First-principles data

We ran r²SCAN on an O atom (bonded to 2 In and 2 Zn; 2.81 Å from the defect) at an O vacancy (charge 0; the missing O was bonded to 2 In and 2 Zn; nearest metals Zn at 1.4 Å, Zn at 1.5 Å, In at 2.4 Å, In at 2.6 Å and Zn at 3.6 Å) in amorphous In-Ga-Zn oxide (In:Ga:Zn = 3:1:1) (remark: not checked against measurements; a learned potential made the glass; with the core hole its sign may differ) and found that its initial-state O 1s binding-energy shift (relative to its element's mean in the defect-free film) is 0.42 eV and its initial-state O 1s binding-energy shift (relative to the same atom without the defect) is -0.03 eV.

We ran r²SCAN on an O atom (neighbours Ga at 1.88 Å (which has 4 O), Ga at 1.93 Å (4 O), In at 2.15 Å (5 O); 2.35 Å from the defect) at interstitial H (charge -1; as H on metal; nearest metals Ga at 1.6 Å, Ga at 1.8 Å, Ga at 2.9 Å, Ga at 3.1 Å and In at 3.2 Å) in amorphous indium-gallium oxide (1:2 In:Ga) (remark: not checked against measurements; a learned potential made the glass; usually not the lowest form at this charge; includes a lasting rearrangement of the glass; without the cell's charged background, about 0.2 eV higher per unit of positive charge; with the core hole its sign may differ) and found that its initial-state O 1s binding-energy shift (relative to its element's mean in the defect-free film) is -0.12 eV and its initial-state O 1s binding-energy shift (relative to the same atom without the defect) is -0.73 eV.

When an O atom (neighbours Ga at 1.87 Å (which has 4 O), Zn at 1.96 Å (4 O), Zn at 2.03 Å (4 O), Zn at 2.12 Å (4 O); 2.69 Å from the defect) at an O vacancy (charge +2; the missing O was bonded to 1 Ga and 2 Zn; nearest metals Zn at 2.3 Å, Zn at 2.6 Å, Ga at 2.9 Å, Zn at 3.1 Å and Zn at 3.1 Å) in amorphous gallium-zinc oxide (1:2 Ga:Zn) is calculated with r²SCAN (remark: not checked against measurements; a learned potential made the glass; without the cell's charged background, about 0.2 eV higher per unit of positive charge; with the core hole its sign may differ), the initial-state O 1s binding-energy shift (relative to its element's mean in the defect-free film) is 0.73 eV and the initial-state O 1s binding-energy shift (relative to the same atom without the defect) is 0.44 eV.

We ran r²SCAN on an O atom (bonded to 3 In and 1 Zn; 3.31 Å from the defect) at an O vacancy holding one H (charge -1; as H on metal; the missing O was bonded to 1 In and 2 Zn; nearest metals Zn at 1.2 Å, In at 1.8 Å, Zn at 2.0 Å, Zn at 3.2 Å and Zn at 3.3 Å) in a-In–Ga–Zn–O with cation ratio In:Ga:Zn = 2:1:3 (remark: not checked against measurements; a learned potential made the glass; it may ionize in a larger cell; metals trap two of the electrons, and in HSE06 such forms are almost never as stable as charge +1; without the cell's charged background, about 0.2 eV higher per unit of positive charge; with the core hole its sign may differ) and found that its initial-state O 1s binding-energy shift (relative to its element's mean in the defect-free film) is -0.48 eV and its initial-state O 1s binding-energy shift (relative to the same atom without the defect) is -0.33 eV.

When an O atom (bonded to 3 In and 1 Ga; to 4 In and 1 Ga without the defect; 3.05 Å from the defect) at interstitial H (charge +1; as a hydroxyl; nearest metals Zn at 2.3 Å, Ga at 2.5 Å, In at 2.6 Å, In at 3.4 Å and In at 3.4 Å) in a-In–Ga–Zn–O with cation ratio In:Ga:Zn = 4:1:1 is calculated with r²SCAN (remark: not checked against measurements; a learned potential made the glass; includes a lasting rearrangement of the glass; without the cell's charged background, about 0.2 eV higher per unit of positive charge; with the core hole its sign may differ), the initial-state O 1s binding-energy shift (relative to its element's mean in the defect-free film) is 0.06 eV and the initial-state O 1s binding-energy shift (relative to the same atom without the defect) is -0.40 eV.

We ran r²SCAN on an O atom (bonded to 1 In, 1 Ga and 1 Zn; 2.69 Å from the defect) at interstitial H (charge -1; as H on metal; nearest metals Ga at 1.8 Å, In at 1.9 Å, Ga at 2.8 Å, Ga at 3.0 Å and Zn at 3.2 Å) in amorphous In-Ga-Zn oxide (In:Ga:Zn = 1:4:1) (remark: not checked against measurements; a learned potential made the glass; usually not the lowest form at this charge; without the cell's charged background, about 0.2 eV higher per unit of positive charge; with the core hole its sign may differ) and found that its initial-state O 1s binding-energy shift (relative to its element's mean in the defect-free film) is -0.62 eV and its initial-state O 1s binding-energy shift (relative to the same atom without the defect) is -0.19 eV.

We ran r²SCAN on an O atom (bonded to 3 In and 1 Ga; 3.30 Å from the defect) at interstitial H (charge -1; as a hydroxyl; nearest metals Ga at 2.4 Å, In at 2.7 Å, Ga at 2.8 Å, Ga at 3.0 Å and Ga at 3.0 Å) in amorphous In-Ga-Zn oxide (In:Ga:Zn = 3:2:1) (remark: not checked against measurements; a learned potential made the glass; metals trap two of the electrons, and in HSE06 such forms are almost never as stable as charge +1; without the cell's charged background, about 0.2 eV higher per unit of positive charge; with the core hole its sign may differ) and found that its initial-state O 1s binding-energy shift (relative to its element's mean in the defect-free film) is -0.37 eV and its initial-state O 1s binding-energy shift (relative to the same atom without the defect) is 0.26 eV.

We ran r²SCAN on an O atom (bonded to 2 Ga; 2.81 Å from the defect) at interstitial H (charge -1; as H on metal; nearest metals Ga at 1.6 Å, Ga at 2.3 Å, Ga at 2.4 Å, Ga at 2.8 Å and Ga at 3.0 Å) in amorphous indium-gallium oxide (1:5 In:Ga) (remark: not checked against measurements; a learned potential made the glass; usually not the lowest form at this charge; without the cell's charged background, about 0.2 eV higher per unit of positive charge; with the core hole its sign may differ) and found that its initial-state O 1s binding-energy shift (relative to its element's mean in the defect-free film) is -1.37 eV and its initial-state O 1s binding-energy shift (relative to the same atom without the defect) is -0.08 eV.

We ran r²SCAN on an O atom (bonded to 1 In, 1 Ga and 1 Zn; to 1 In, 1 Ga and 2 Zn without the defect; 2.72 Å from the defect) at interstitial H (charge +1; as a hydroxyl; nearest metals Zn at 2.5 Å, In at 2.5 Å, Ga at 2.7 Å, In at 2.7 Å and In at 2.9 Å) in a-In–Ga–Zn–O with cation ratio In:Ga:Zn = 2:1:1 (remark: not checked against measurements; a learned potential made the glass; includes a lasting rearrangement of the glass; without the cell's charged background, about 0.2 eV higher per unit of positive charge; with the core hole its sign may differ) and found that its initial-state O 1s binding-energy shift (relative to its element's mean in the defect-free film) is -0.36 eV and its initial-state O 1s binding-energy shift (relative to the same atom without the defect) is -0.39 eV.

We ran r²SCAN on an O atom (neighbours Ga at 1.96 Å (which has 5 O), In at 2.03 Å (4 O), In at 2.16 Å (5 O); 2.79 Å from the defect) at an O vacancy holding one H (charge +1; as H on metal; the missing O was bonded to 1 In and 2 Ga; nearest metals Ga at 1.9 Å, Ga at 1.9 Å, In at 2.4 Å, In at 3.4 Å and Ga at 3.5 Å) in amorphous indium-gallium oxide (1:1 In:Ga) (remark: not checked against measurements; a learned potential made the glass; without the cell's charged background, about 0.2 eV higher per unit of positive charge; with the core hole its sign may differ) and found that its initial-state O 1s binding-energy shift (relative to its element's mean in the defect-free film) is 0.27 eV and its initial-state O 1s binding-energy shift (relative to the same atom without the defect) is 0.45 eV.

When an O atom (bonded to 2 Ga and 1 Zn; 2.20 Å from the defect) at interstitial H (charge -1; as a hydroxyl; nearest metals Ga at 2.4 Å, Zn at 2.7 Å, Ga at 2.7 Å, Ga at 3.0 Å and Zn at 3.1 Å) in amorphous gallium-zinc oxide (2:1 Ga:Zn) is calculated with r²SCAN (remark: not checked against measurements; a learned potential made the glass; metals trap two of the electrons; without the cell's charged background, about 0.2 eV higher per unit of positive charge; with the core hole its sign may differ), the initial-state O 1s binding-energy shift (relative to its element's mean in the defect-free film) is 0.51 eV and the initial-state O 1s binding-energy shift (relative to the same atom without the defect) is 0.40 eV.

When an O atom (bonded to 3 Ga; 3.66 Å from the defect) at interstitial H (charge +1; as a hydroxyl; nearest metals Ga at 2.3 Å, Ga at 2.4 Å, Ga at 2.5 Å, Ga at 2.6 Å and Ga at 3.4 Å) in amorphous gallium-zinc oxide (5:1 Ga:Zn) is calculated with r²SCAN (remark: not checked against measurements; a learned potential made the glass; includes a lasting rearrangement of the glass; without the cell's charged background, about 0.2 eV higher per unit of positive charge; with the core hole its sign may differ), the initial-state O 1s binding-energy shift (relative to its element's mean in the defect-free film) is 0.08 eV and the initial-state O 1s binding-energy shift (relative to the same atom without the defect) is 0.24 eV.